DFT results

compound; space group; system; method; remark; result
bare wurtzite ZnO(10-10); -; ordered monolayer of the phosphonic acid C4H11O3P (R-PO(OH)2 → RPO3H* + H*, R = butyl, H* on a surface anion); r2SCAN+rVV10 on rev-vdW-DF2 geometries; "not checked against measurements; a small difference, which magnifies errors; at one density or more, protons moved, so the layer isn't quite the equation's product"; incremental reaction energy per added molecule (2.39 → 2.98 nm⁻², negative if exothermic) -3.4 eV
low-density a-InGaZnO4 (ρ = 5.24 g/cm³); -; "O atom (bonded to 3 In; 3.64 Å from the defect) at an O vacancy (charge 0; the missing O was bonded to 1 In, 1 Ga and 2 Zn; nearest metals Ga at 1.5 Å, In at 1.9 Å, Zn at 2.4 Å, Zn at 2.5 Å and Zn at 3.6 Å)"; r²SCAN; "not checked against measurements; a learned potential made the glass; with the core hole its sign may differ"; "initial-state O 1s core-level binding energy shift relative to the O average in the defect-free film 0.02 eV; initial-state chemical shift of the O 1s XPS binding energy from the same atom's defect-free value -0.20 eV"
gaseous SiH3O; -; name: siloxy radical; ωB97M-V//ωB97X-D3(BJ); -; "O 2p character of the orbital vacated on vertical ionization 76 %; H 1s character of the orbital vacated on vertical ionization 21 %; rms radius of the hole orbital for vertical ionization 1.4 angstrom"
low-density non-crystalline SiO2; -; one Cl2 molecule, lowest-energy solute site in one amorphous cell, centred 3.26 Å from the nearest atom of the solute-free host, minimum solute–host separation r(Cl–O) = 2.95 Å; PBE0-D3(BJ) on r2SCAN+rVV10 geometries; "not checked against measurements; the glass is a bond-switching model"; binding energy of the dissolved species in the host (free gas as zero, negative if bound) -0.50 eV
TiSi2 (titanium disilicide); Cmcm, No. 63; migration of a lattice Si atom into a neighboring V_Si site, diffusion step of 3.13 Å between Si sites, from 4c (closest atom Si, 2.38 Å away) to 4c (closest atom Si, 2.51 Å away), displacement 0.5, -0.19, 0 in lattice coordinates; LAK + a wind-force scattering model; "the same calculation in r2SCAN missed its lab check; the scattering model may not suit this case; its sign is often wrong in transition metals"; K (= Z*_w·ρ, j ∥ jump direction, negative along the electron flow) -108 μΩ cm
reaction TiN* → Ti* + N* on N/Ti-terminated TiN(100); -; -; RPBE//rev-vdW-DF2; -; forward activation barrier from the adsorbed reactant 3.23 eV
zinc blende GaN doped with 8.33% La on the cation sites; -; fully relaxed, single Ga44La4N48 SQS; r²SCAN; "not checked against measurements; sensitive to the k-mesh or electronic state"; energy relative to the wurtzite phase 18.0 meV per formula unit
reaction Mo(CH2CHCH2)Cp(CO)2* + H* → Mo(CH2CHCH2)(CO)2* + CpH* on Mo(110); -; -; r2SCAN+rVV10//rev-vdW-DF2; this method puts whole depositions too far uphill; Δ_rE for separately adsorbed species 0.07 eV
amorphous WO3 with an OH density of 4.1 nm⁻², as a model of native W oxide; -; (cyclopentadienyl)trimethoxohafnium adsorbed, surface cell area 1.46 nm², p = 10 Pa; transition-state theory on optB88-vdW//r2SCAN+rVV10; "not checked against measurements; a structure isn't fully relaxed; one patch of a glass that a learned potential made; the adsorbed molecule has a nearly broken bond"; common logarithm of the fraction of sites occupied by the intact molecule at equilibrium at 250 °C, disregarding reactions -0.8
the gas-phase dissociative ionization e⁻ + RuOF4 → RuF4 + O⁺ + 2 e⁻; -; -; B2GP-PLYP-D3(BJ)//ωB97X-D3(BJ); not checked against measurements; thermodynamic threshold energy at 0 K 17.59 eV
bare tungsten(110); -; "tetrakis(dimethylamido)hafnium adsorbed on a full inhibitor layer of trichloro(propyl)silane (bound by Si(nPr)Cl3 → SiC3H7* + 3 Cl*; 1.3 per nm²), surface cell area 1.48 nm², p = 10 Pa"; transition-state theory on r2SCAN+rVV10; "not checked against measurements; the inhibitors move aside, over an unknown barrier; with estimated vibrations"; common logarithm of the fraction of sites occupied by the intact molecule at equilibrium at 250 °C, disregarding reactions -3.8
t-Hf0.5Zr0.5O2 (101) slab in vacuum (P42/nmc, 5 cation layers); -; indexed with a = 3.6 Å, b = 3.6 Å, c = 5.2 Å, Hf and Zr on alternating planes, each surface with 1 × (2 Cl in place of one O) per 45 Å²; one-shot HSE06 on r2SCAN+rVV10 orbitals and geometries; "not checked against measurements; the k-mesh can miss a band edge"; "mean IE of the two faces 8.52 eV; mean electron affinity of the two faces 3.42 eV; calculated band gap (counting any surface states) 5.10 eV"
InAs (F-43m) at a substitutional Te doping level of 6.6×10²⁰ cm⁻³ (As-site dopant fraction x = 3.7%); -; regular array of uncharged dopant atoms, r2SCAN+rVV10-optimized cell of the undoped host, spin-orbit effects omitted; TASK on r2SCAN geometries; not checked against measurements; "doped-to-undoped band velocity ratio at the Fermi surface, corrected for supercell band folding 1; band-unfolding weight on the Fermi surface 99 %; fraction of the band's weight on tellurium at the Fermi surface 1.8 %; fraction of the band on the replaced host atom prior to doping, at the Fermi surface 1.6 %"
SiMe2Cl2 adsorbed on fluorinated monoclinic HfO2(-111), with 18.3 F per nm²; -; associative (non-dissociative) adsorption at 0.76 nm⁻²; RPBE-D3//r2SCAN+rVV10; "not checked against measurements; the surface is metastable, as it has a lower form"; E_ads (negative for stable adsorption) -0.37 eV
SiMe4 adsorbed on fluorinated β-Ga2O3(010), with 2.9 terminal F and 8.7 bridging F per nm²; -; coverage 0.73 per nm², intact; RPBE-D3//r2SCAN+rVV10; "not checked against measurements; the surface is metastable, as it has a lower form; a bond of the surface opens"; E_ads (negative for stable adsorption) -0.48 eV
4H-silicon carbide; P6_3mc, No. 186; Ta_i, 4H polytype, charge 0, spin 1/2, about C3v symmetry, nucleus: C with 4 Si at 1.87 to 1.89 Å, 5.03 Å from the atom with the most spin, mean of 3 alike; r2SCAN on HSE06 geometries; -; Voronoi atomic spin population ρ 0.006 electrons
rhombohedral molybdenum disulphide; -; As_i; r2SCAN+rVV10; this charge state isn't settled; Bader charge on As for defect charge state q = +1 0.70 e
Si(100)-(2×1), with one H on each dimer atom; -; etch step (*Si)2(*SiH)SiH + NH3(g) → (*Si)2SiH(NH2) + *SiH2 (NH3 breaking the Si-Si dimer bond), 1.18 nm² cell; transition-state theory on HSE06-D3(BJ)//r2SCAN+rVV10; r2SCAN+rVV10 missed its lab check on barriers; "log10 of the pseudo-first-order rate constant in s⁻¹ per free site, from the gas at 1 Torr and 25 °C -10.3; log10 of the pseudo-first-order rate constant in s⁻¹ per free site, from the gas at 1 Torr and 250 °C -4.6; log10 of the pseudo-first-order rate constant in s⁻¹ per free site, from the gas at 1 Torr and 600 °C -1.4; log10(k/s⁻¹) from the adsorbed state at 25 °C -3.7; log10(k/s⁻¹) from the adsorbed state at 250 °C 3.0"
amorphous mixed oxide of indium, gallium and zinc in the atomic proportions 10:1:1; -; O atom (bonded to 3 In at 2.05 to 2.21 Å), defect-free quenched configuration #3; LAK on r2SCAN geometries; "such values missed their lab check; a learned potential made the glass"; ¹⁷O QCC (C_Q) 5.29 MHz
wurtzite-structure AlN containing 8.33 at.% calcium and 8.33 at.% titanium relative to total cations; -; (0001) film, 0% epitaxial strain, one Al40Ca4Ti4N48 SQS supercell; LDA; the same calculation in r2SCAN+rVV10 missed its lab check; "high-frequency dielectric constant perpendicular to the c axis 5.08; ε_zz^∞ (z ∥ c) 5.40"
RuCl2(CO)2 adsorbed on Ru(0001) precovered with 4.9 I per nm²; -; 1.02 nm² cell; rev-vdW-DF2; this method missed its lab check on clean surfaces; E_f [Ru(s)/CH4(g)/H2O(g)/HCl(g)/H2(g) references] 2.01 eV
decomposition of adsorbed cyclo[C(CH2CH3)(SiH2)CHCHCHCH] to surface-bound ethylcyclopentadienyl and SiH2 on the silicon-terminated (011) face of IrSi (lattice constants b < a < c); -; -; r2SCAN+rVV10//rev-vdW-DF2; the same calculation in rev-vdW-DF2 missed its lab check; forward activation barrier from the adsorbed reactant 1.10 eV
Lu5Si3; P6_3/mcm, No. 193; structure optimized with r2SCAN; HSE06 + Boltzmann transport with a constant mean free path; the same calculation in r2SCAN missed its lab check; "Hall carrier concentration n_H at 295 K (from the magnitude of the mean R_H) 0.498 ×10²² cm⁻³; Hall mobility per nm of mean free path at 295 K 3.46 cm²/Vs"
(10-14) twin boundary in WC-type WC; -; -; PBEsol + Landauer transport; the same calculation in r2SCAN missed its lab check on pure metals' clean boundaries; "Sharvin-corrected specific resistance 8.19 fΩ m²; average reflection probability R 68.4 %; areal Landauer conductance 0.08350 ×10¹⁵ S/m²"
the reaction CHOH* → COH* + H* on Al/Ir-terminated IrAl(110); -; -; rev-vdW-DF2; not checked against measurements; Δ_rE for separately adsorbed species -0.24 eV
beta-silicon nitride; -; (V_Si + O_i) complex, C1-symmetric defect with net charge +3; r²SCAN; -; "mean O–N distance (defect O to 2 N neighbours) 1.410 angstrom; total spin magnetic moment 1 μ_B"
α-aluminum oxide; R-3c, No. 167; W_i, lowest-energy structure taken separately for each charge; DD-r2SCAN; "the supercell may bias an open shell's anisotropy; not checked against measurements"; "lowest principal elastic dipole moment at charge +2 and E_F = E_v (positive sign: defect expands the lattice) 28.4 eV; elastic dipole P_mid (intermediate eigenvalue, positive for outward expansion of the crystal), charge +2, E_F = VBM 28.4 eV; maximum eigenvalue of the elastic dipole tensor P_ij for q = +2 and E_F = E_VBM (positive = expansive) 48.1 eV"
aqueous conversion of [Mn(OH)2(H2O)3] (distorted trigonal bipyramidal, sextet) to [Mn(OH)2(H2O)] (trigonal planar, sextet); -; equation balanced using liquid H2O; LC-ωPBE-D3(BJ)/SMD//B3LYP-D4 with no outer waters; not checked against measurements; ΔG° at 25 °C 12.8 kJ mol⁻¹
substitutional N on a threefold-coordinated Si site with three Si neighbors near the Al2O3/Si(001) interface; -; 0.6 Å from the bottom Al2O3/Si(001) interface (interface 2), on the Si side; HSE; "one site in one model; shallow levels aren't counted"; q for all E_F within the Si band gap 0.00 e
one V atom on free-standing monolayer 1H-MoS2 with one Mo vacancy; -; -; RPBE on r2SCAN+rVV10 geometries; the same calculation in r2SCAN+rVV10 missed its lab check; "binding energy at the most stable site, relative to the free atom (positive = bound) 11.50 eV; energy at the top of the pass-through barrier, relative to the atom far from the sheet -5.66 eV; energy at the most stable site relative to an adatom on the pristine sheet -9.48 eV; transition-state energy of through-layer migration, adatom on the pristine layer as reference -3.65 eV"
TaPt2; Cmcm, No. 63; structure relaxed with r2SCAN, axes chosen so that a > b > c; r2SCAN + Boltzmann transport with a constant mean free path; not checked against measurements; "relative resistivity change in a transverse magnetic field (orbital effect, averaged over three axes, B times mean free path of 100 T nm) 0.52 %; relative resistivity change in a transverse magnetic field (orbital effect, averaged over three axes, B times mean free path of 1000 T nm) 25 %; longitudinal orbital magnetoresistance Δρ/ρ at Bℓ = 100 T nm, averaged over three axes 0.27 %; longitudinal orbital magnetoresistance Δρ/ρ at Bℓ = 1000 T nm, averaged over three axes 9.0 %"
Nb-doped InGaZnO4 (R3m, 11.1% of Zn sites substituted, 1.4×10²¹ cm⁻³); -; periodically doped crystal, Ga and Zn segregated by layer, neutral dopants, cell held at the pristine r2SCAN size and shape, no spin-orbit interaction; LAK on r2SCAN geometries; "not checked against measurements; the mass is rough, as the band is strongly mixed"; doped-to-undoped band velocity ratio at the Fermi surface, corrected for supercell band folding 0.91